DFT results

Crystal; Symmetry; Case; Theory; Remark; Energy of substitution [eV]
yttrium scandium indium nitride YSc4In3N8; No. 10; substitutional lutetium on the scandium site (Lu_{Sc}) (site 2 of 2), on 1 of 12 sublattice sites; GGA-PBEsol; -; 0.22
Ta2N; P-31m; Se substituting for N (site 2 of 2), 1 in 9; TM; doubtful: it includes the strain energy of another functional's geometry; 5.42
Heusler AlCu2Ti; -; substitutional germanium on the titanium site (Ge_{Ti}), on 1 of 8 sublattice sites; GGA-PBEsol; -; 1.46
beryllium mercury zinc telluride Be3HgZn2Te6; No. 156; substitutional chlorine on the tellurium site (Cl_{Te}) (next to 3 Be and 1 Zn), on 1 of 18 sublattice sites; r²SCAN; -; 0.98
titanium germanide Ti5Ge3; No. 193; substitutional lead on the germanium site (Pb_{Ge}), on 1 of 12 sublattice sites; r²SCAN; -; 2.10
Ca3SiO; No. 74; substitutional hafnium on the calcium site (Hf_{Ca}) (10-fold site), on 1 of 18 sublattice sites; r2SCAN+D3(BJ); doubtful: it includes the strain energy of another functional's geometry; 2.20
scandium aluminum oxide Sc3AlO; No. 221; substitutional gallium on the aluminum site (Ga_{Al}), on 1 of 8 sublattice sites; r²SCAN; -; -0.36
ZnLi2GeS4; No. 7; substitutional bismuth on the germanium site (Bi_{Ge}), on 1 of 4 sublattice sites; PET-OMat-S+D3(BJ) (machine-learned potential); -; 1.83